Calculated properties

Within optB88-vdW//r2SCAN+rVV10, the reaction Ru(tmm)(CO)3 → C7H5O3Ru* + H* (by C-H scission; Ru(tmm)(CO)3 = tricarbonyl(trimethylenemethane)ruthenium) at a full inhibitor layer of pyridine (bound by pyridine → pyridine*; 2.5 per nm²) on pristine Ru(0001) (1.57 nm² periodic slab model) (remark: not checked against measurements; an unconfirmed saddle; the inhibitors move aside, over an unknown barrier) is found to have a transition-state energy (relative to the separated reactants) of 0.59 eV, an activation barrier (from the adsorbed state) of 1.33 eV and a shift of the transition-state energy by the inhibitor (inhibited less uninhibited surface, each at its best site) of 3.31 eV.
The reaction O-H* + Ru(dmbd)(CO)3 → O-Ru(CO)3(dmbd·H)* (Ru(dmbd)(CO)3 = tricarbonyl(2,3-dimethylbutadiene)ruthenium) at a full inhibitor layer of acetic acid (bound by AcOH + OH* → C2H3O2* + H2O; 0.7 per nm²) on methylated amorphous SiO2 (a model of SiOCH), with 2.8 Si-CH3 and 1.4 OH per nm² (1.45 nm² cell) was studied in HSE06-D3(BJ)//r2SCAN+rVV10 (remark: not checked against measurements; an unconfirmed saddle; one patch of a glass that a learned potential made; the slab may have a lower form), where its transition-state energy (relative to the separated reactants) equals 1.84 eV, its activation barrier (from the adsorbed state) equals 2.52 eV and its shift of the transition-state energy by the inhibitor (inhibited less uninhibited surface, each at its best site) equals 1.32 eV.
The reaction O-H* + Mo(PhEt)2 → O-Mo(PhEt)(PhEt·H)* (Mo(PhEt)2 = bis(ethylbenzene)molybdenum) at a full inhibitor layer of bis(dimethylamino)dimethylsilane (bound by SiMe2(NMe2)2 + H* → SiC4H12N* + C2H7N; 1.8 per nm²), less one molecule per cell, on amorphous Al2O3 with 7.2×10¹⁴ OH/cm² (1.11 nm² periodic slab model) was studied in rev-vdW-DF2//r2SCAN+rVV10 (remark: not checked against measurements; an unconfirmed saddle; one patch of a glass that a learned potential made; the slab has a lower form), where its transition-state energy (relative to the separated reactants) equals 0.48 eV and its shift of the transition-state energy by the inhibitor (inhibited less uninhibited surface, each at its best site) equals 0.01 eV.
Within optB88-vdW//r2SCAN+rVV10, the reaction RuO4 → RuO4* (in which the surface's Si-N bond parts) at a full inhibitor layer of trichloro(propyl)silane (bound by Si(nPr)Cl3 + H* → SiC3H7Cl2* + HCl; 2.6 per nm²), less one molecule per cell, on amorphous Si3N4 with 4.3×10¹⁴ cm⁻² NH2 and 4.3×10¹⁴ cm⁻² NH (1.16 nm² periodic slab model) (remark: not checked against measurements; a structure isn't fully relaxed; from a constrained structure, not a true saddle; its edge-sharing tetrahedra may be unusually reactive; its electronic state is in doubt; one patch of a glass that a learned potential made; the slab has a lower form) is found to have a transition-state energy (relative to the separated reactants) of 2.94 eV, an activation barrier (from the adsorbed state) of 3.56 eV and a shift of the transition-state energy by the inhibitor (inhibited less uninhibited surface, each at its best site) of 2.76 eV.